Computed values

formula & case & theory & remark & result \\
\hline
wurtzite Al$_{0.75}$Sc$_{0.25}$N alloyed with Zn and Hf at 2.08% and 2.08% of the cation sites, respectively & fully relaxed, one Al$_{34}$Sc$_{12}$HfZnN$_{48}$ SQS, uniform switching through the layered hexagonal (P6_3/mmc) structure & r2SCAN+rVV10 & not checked against measurements & polarisation switching barrier 113.7 meV per formula unit; end-point energy difference of the switching path (final minus initial) at fixed dopant arrangement 6.7 meV per formula unit; ½ΔP on switching, c-axis component 115.6 μC/cm2 \\
polar Pca21 HfO$_2$ containing 12.5 Y atoms per 100 cation sites and 3.12 compensating vacancies per 100 O sites (dopants successively filling adjacent cation sheets normal to [001]) & stress-free Hf$_{28}$Y$_4$O$_{62}$ supercell, lowest-barrier unconstrained polarization reversal pathway found in 32 f.u. & DFT (LDA) & not checked against measurements; a more distorted form of the stress-free polar phase is lower & polarisation switching barrier 15.4 meV per formula unit \\
wurtzite AlN with Ga on 16.7% of the cation sites and Gd on 16.7% of the cation sites & stress-free, one quasi-random Al32Ga8Gd8N48 cell, lowest unconstrained path found for polarization reversal in 48 formula units & DFT (LDA) & not checked against measurements & polarisation switching barrier 69.9 meV per formula unit \\
wurtzite GaN with Be on 16.7% of the cation sites and Ti on 16.7% of the cation sites & stress-free, one quasi-random Ga32Be8Ti8N48 cell, uniform polarization reversal through the layered hexagonal structure & DFT (LDA) & not checked against measurements & polarisation switching barrier 298.9 meV per formula unit; end-point energy difference of the switching path (final minus initial) at fixed dopant arrangement 0.8 meV per formula unit; ½ΔP on switching, c-axis component 136.3 μC/cm2 \\